Calculated properties

transition-state theory on r2SCAN+rVV10 predicts that the reaction Ru(tmm)(CO)3 → Ru(tmm)(CO)2* + CO (Ru(tmm)(CO)3 = tricarbonyl(trimethylenemethane)ruthenium) at a full inhibitor layer of acetic acid (bound by AcOH + OH* → C2H3O2* + H2O; 5.7 per nm²), less one molecule per cell, on wurtzite CoO(0001) with 5.7 bridging OH per nm² (a model of cobalt's native oxide) (1.40 nm² cell, gas at 10 Pa) (remark: not checked against measurements; with estimated vibrations) has a log10 of the net rate per site in s⁻¹, ignoring competing reactions (150 °C) of -18.5, a log10 of the net rate per site in s⁻¹, ignoring competing reactions (250 °C) of -15.1 and a log10 of the net rate per site in s⁻¹, ignoring competing reactions (350 °C) of -12.8.
transition-state theory on r2SCAN+rVV10 gives the reaction OctSH → C8H17S* + H* (by S-H scission, opening one of the surface's Si-O bonds; OctSH = 1-octanethiol) on amorphous SiO2 with 4.1 OH per nm² (2.90 nm² cell, gas at 10 Pa) (remark: this method missed its lab check on sticking probabilities; a lower path may exist; one patch of a glass that a learned potential made; the product can fall back, so it assumes a further step that takes 1 s; the slab has a lower form; with estimated vibrations) a log10 of the net rate per site in s⁻¹, ignoring competing reactions (150 °C) of -11.9, a log10 of the net rate per site in s⁻¹, ignoring competing reactions (250 °C) of -12.3, a log10 of the net rate per site in s⁻¹, ignoring competing reactions (350 °C) of -12.8 and a log10 of the net rate per site in s⁻¹, ignoring competing reactions (450 °C) of -13.1.
transition-state theory on r2SCAN+rVV10 gives the reaction Ti(NMe2)4 → C8H23N4Ti* + H* (by C-H scission; Ti(NMe2)4 = tetrakis(dimethylamido)titanium) at a full inhibitor layer of aniline (bound by aniline → C6H6N* + ½ H2; 1.9 per nm²) on bare ruthenium(0001) (10 Pa gas pressure, 1.57 nm² cell) (remark: not checked against measurements; assumes that the H is carried off; with estimated vibrations) a log10 of the net rate per site in s⁻¹, ignoring competing reactions (150 °C) of -1.5, a log10 of the net rate per site in s⁻¹, ignoring competing reactions (250 °C) of -2.5 and a log10 of the net rate per site in s⁻¹, ignoring competing reactions (350 °C) of -3.2.
transition-state theory on HSE06-D3(BJ)//r2SCAN+rVV10 predicts that the reaction C6H13S* → C6H12 + S* + H* at a full inhibitor layer of hexanethiol (bound by HexSH + OH* → C6H13S* + H2O; 4.2 per nm²) on amorphous HfO2 with 6.7 OH per nm² (1.19 nm² cell) (remark: r2SCAN+rVV10 missed its lab check on layers' densities and losses; one patch of a glass that a learned potential made; the loss may only thin the layer; with estimated vibrations) has a log10 of the net rate per site in s⁻¹, ignoring competing reactions (150 °C) of -11.8, a log10 of the net rate per site in s⁻¹, ignoring competing reactions (250 °C) of -7.1, a log10 of the net rate per site in s⁻¹, ignoring competing reactions (350 °C) of -3.9 and a log10 of the net rate per site in s⁻¹, ignoring competing reactions (450 °C) of -1.5.
transition-state theory on ωB97M-V//r2SCAN+rVV10 gives the reaction [C2H5O]* + Hf(NMe2)4 → NMe2* + [C2H5O]Hf(NMe2)3 (Hf(NMe2)4 = tetrakis(dimethylamido)hafnium) at a full inhibitor layer of ethanol (bound by EtOH + OH* → C2H5O* + H2O; 4.5 per nm²), less one molecule per cell, on hydroxylated ($\bar{1}$11) surface of monoclinic ZrO$_2$, with 4.5 bridging OH groups per nm² (10 Pa gas pressure, 1.33 nm² cell) (remark: not checked against measurements; a higher saddle may lie on the way; no saddle was found; the products lie above the transition state; with estimated vibrations) a log10 of the net rate per site in s⁻¹, ignoring competing reactions (150 °C) of -21.8, a log10 of the net rate per site in s⁻¹, ignoring competing reactions (250 °C) of -17.1 and a log10 of the net rate per site in s⁻¹, ignoring competing reactions (350 °C) of -13.9.
transition-state theory on r2SCAN+rVV10 predicts that the reaction MoO2Br* + H2 → MoHO2* + HBr on a-Si$_3$N$_4$ (4.3 NH$_2$/nm², 4.3 NH/nm²) after the reaction N-H* + MoO$_2$Br$_2$ → N-MoO$_2$Br* + HBr (10 Pa gas pressure, 1.16 nm² cell) (remark: not checked against measurements; its edge-sharing tetrahedra may be unusually reactive; one patch of a glass that a learned potential made; the adsorbed by-product has given its proton to another atom; the precursor's own reaction is doubtful; the slab has a lower form) has a log10 of the net rate per site in s⁻¹, ignoring competing reactions (150 °C) of -11.8, a log10 of the net rate per site in s⁻¹, ignoring competing reactions (250 °C) of -9.0, a log10 of the net rate per site in s⁻¹, ignoring competing reactions (350 °C) of -7.1 and a log10 of the net rate per site in s⁻¹, ignoring competing reactions (450 °C) of -5.8.
transition-state theory on r2SCAN+rVV10 gives the reaction [C4H7O]* + RuCp2 → C5H5* + [C4H7O]Ru(C5H5)* (RuCp2 = bis(cyclopentadienyl)ruthenium) at a full inhibitor layer of butanal (bound by butanal → C4H7O* + ½ H2; 5.6 per nm²) on bare TiN(100) (1.78 nm² cell, gas at 10 Pa) (remark: not checked against measurements; from a constrained structure, not a true saddle; the final products' energy is unknown; with estimated vibrations) a log10 of the net rate per site in s⁻¹, ignoring competing reactions (150 °C) of -60.9, a log10 of the net rate per site in s⁻¹, ignoring competing reactions (250 °C) of -49.2 and a log10 of the net rate per site in s⁻¹, ignoring competing reactions (350 °C) of -41.2.
transition-state theory on optB88-vdW//r2SCAN+rVV10 gives the reaction MoF6 → MoF5* + F* at a full inhibitor layer of butylphosphonic acid (bound by BuPO3H2 + OH* → PC4H10O3* + H2O; 5.4 per nm²), less one molecule per cell, on amorphous Al$_2$O$_3$ with 7.2 OH/nm² (10 Pa gas pressure, 1.11 nm² cell) (remark: not checked against measurements; a higher saddle may lie on the way; an unconfirmed saddle; one patch of a glass that a learned potential made; the product can fall back, so it assumes a further step that takes 1 s; the reference layer relaxed to a lower form; the slab has a lower form; with estimated vibrations) a log10 of the net rate per site in s⁻¹, ignoring competing reactions (250 °C) of -4.8, a log10 of the net rate per site in s⁻¹, ignoring competing reactions (400 °C) of -4.7 and a log10 of the net rate per site in s⁻¹, ignoring competing reactions (550 °C) of -6.1.
transition-state theory on r2SCAN+rVV10 predicts that the reaction Si(OH)(OtBu)3 → Si(OH)(OtBu)2* + OtBu* (Si(OH)(OtBu)3 = tris(tert-butoxy)(hydroxy)silane) on bare Mo(110) (1.12 nm² cell, gas at 10 Pa) (remark: this method missed its lab check on sticking probabilities; crowded by its periodic images; the adsorbed molecule has a nearly broken bond; with estimated vibrations) has a log10 of the net rate per site in s⁻¹, ignoring competing reactions (150 °C) of 4.2, a log10 of the net rate per site in s⁻¹, ignoring competing reactions (250 °C) of 4.2, a log10 of the net rate per site in s⁻¹, ignoring competing reactions (350 °C) of 4.1 and a log10 of the net rate per site in s⁻¹, ignoring competing reactions (450 °C) of 4.1.
transition-state theory on HSE06-D3(BJ)//r2SCAN+rVV10 gives the reaction O-[C3H9Si]* + Ru(EtCp)2 → O-Ru(EtCp)* + [C3H9Si]EtCp (Ru(EtCp)2 = bis(ethylcyclopentadienyl)ruthenium) at a full inhibitor layer of (dimethylamino)trimethylsilane (bound by SiMe3(NMe2) + H* → SiC3H9* + C2H7N; 2.8 per nm²), less one molecule per cell, on Cu2O(100) with 5.6 bridging OH per nm² (a model of copper's native oxide) (1.43 nm² cell, gas at 10 Pa) (remark: not checked against measurements; from a constrained structure, not a true saddle; the final products' energy is unknown; with estimated vibrations) a log10 of the net rate per site in s⁻¹, ignoring competing reactions (150 °C) of -56.2, a log10 of the net rate per site in s⁻¹, ignoring competing reactions (250 °C) of -45.7 and a log10 of the net rate per site in s⁻¹, ignoring competing reactions (350 °C) of -38.6.
transition-state theory on optB88-vdW//r2SCAN+rVV10 gives the reaction RuO4 → RuO3* + O* at a full inhibitor layer of iodoethane (bound by EtI → C2H5* + I*; 2.7 per nm²), less one molecule per cell, on bare copper(111) (10 Pa gas pressure, 1.48 nm² cell) (remark: not checked against measurements; the product can fall back, so it assumes a further step that takes 1 s; with estimated vibrations) a log10 of the net rate per site in s⁻¹, ignoring competing reactions (150 °C) of -5.8, a log10 of the net rate per site in s⁻¹, ignoring competing reactions (250 °C) of -4.6 and a log10 of the net rate per site in s⁻¹, ignoring competing reactions (350 °C) of -3.7.
transition-state theory on optB88-vdW//r2SCAN+rVV10 gives the reaction [C5H7O2]* + HfI4 → I* + [C5H7O2]HfI3* at a full inhibitor layer of acetylacetone (enol) (bound by Hacac → C5H7O2* + ½ H2; 2.7 per nm²) on bare tungsten(110) (10 Pa gas pressure, 1.48 nm² cell) (remark: not checked against measurements; the product can fall back, so it assumes a further step that takes 1 s; with estimated vibrations) a log10 of the net rate per site in s⁻¹, ignoring competing reactions (150 °C) of -13.4, a log10 of the net rate per site in s⁻¹, ignoring competing reactions (250 °C) of -12.2 and a log10 of the net rate per site in s⁻¹, ignoring competing reactions (350 °C) of -12.5.
transition-state theory on rev-vdW-DF2//r2SCAN+rVV10 predicts that the reaction [C2H4O]H* + MoCl5 → [C2H4O]MoCl4* + HCl at a full inhibitor layer of ethanol (bound by EtOH → C2H5O* + ½ H2; 4.2 per nm²) on bare platinum(111) (10 Pa gas pressure, 1.67 nm² cell) (remark: not checked against measurements; the reference layer relaxed to a lower form; with estimated vibrations) has a log10 of the net rate per site in s⁻¹, ignoring competing reactions (250 °C) of -3.6, a log10 of the net rate per site in s⁻¹, ignoring competing reactions (400 °C) of -3.1 and a log10 of the net rate per site in s⁻¹, ignoring competing reactions (550 °C) of -2.7.
transition-state theory on rev-vdW-DF2//r2SCAN+rVV10 gives the reaction O-H* + Ru(tmm)(CO)3 → O-Ru(CO)3(tmm·H)* (Ru(tmm)(CO)3 = tricarbonyl(trimethylenemethane)ruthenium) at a full inhibitor layer of bis(dimethylamino)dimethylsilane (bound by SiMe2(NMe2)2 + H* → SiC4H12N* + C2H7N; 1.9 per nm²) on model Ru native oxide: disordered RuO$_2$ overlayer on Ru(0001), 3.8 OH per nm² (10 Pa gas pressure, 1.57 nm² cell) (remark: not checked against measurements; from a constrained structure, not a true saddle; its electronic state is in doubt; one patch of a glass that a learned potential made; other bonds change too; the product can fall back, so it assumes a further step that takes 1 s; the true top may be higher; with estimated vibrations) a log10 of the net rate per site in s⁻¹, ignoring competing reactions (150 °C) of -26.1, a log10 of the net rate per site in s⁻¹, ignoring competing reactions (250 °C) of -23.8 and a log10 of the net rate per site in s⁻¹, ignoring competing reactions (350 °C) of -22.3.
transition-state theory on r2SCAN+rVV10 predicts that the reaction MoOF4 → MoOF4* (in which the surface's Si-H bond parts) on Si(100)-(2×1), with one H on each dimer atom (1.18 nm² cell, gas at 10 Pa) (remark: this method missed its lab check on sticking probabilities; a higher saddle may lie on the way; a spin crossing wasn't calculated; an electron probably moves on adsorption; its electronic state is in doubt; other bonds change too; the path was followed in a higher electronic state; with estimated vibrations) has a log10 of the net rate per site in s⁻¹, ignoring competing reactions (150 °C) of -9.8, a log10 of the net rate per site in s⁻¹, ignoring competing reactions (250 °C) of -7.8, a log10 of the net rate per site in s⁻¹, ignoring competing reactions (350 °C) of -6.4 and a log10 of the net rate per site in s⁻¹, ignoring competing reactions (450 °C) of -5.6.
transition-state theory on r2SCAN+rVV10 gives the reaction H2 → H* + H* on bare CoSi2(111), ending in a Si-Co-Si trilayer (1.10 nm² cell, gas at 10 Pa) (remark: this method missed its lab check on barriers; assumes that the H is carried off) a log10 of the net rate per site in s⁻¹, ignoring competing reactions (150 °C) of 0.8, a log10 of the net rate per site in s⁻¹, ignoring competing reactions (250 °C) of 1.6, a log10 of the net rate per site in s⁻¹, ignoring competing reactions (350 °C) of 2.2 and a log10 of the net rate per site in s⁻¹, ignoring competing reactions (450 °C) of 2.6.